Calculated properties

Formula  System  Functional  Remark  Result
clean Ru(0001)  N atom (bonded to 2 N, and to Ru of the surface) of intact adsorbed benzotriazole, at a coverage of 0.99/nm²  RPBE ΔSCF on r2SCAN+rVV10 geometries  its lab check passed, but had no case like this  N 1s XPS peak position on a Fermi-referenced binding-energy scale calibrated with one measured line 399.22 eV
gas-phase dissociative electron attachment e⁻ + AuMe2 → AuMe⁻ + CH3  -  PBE0-D3(BJ)//ωB97X-D3(BJ)  not checked against measurements  0 K thermochemical threshold energy 0.51 eV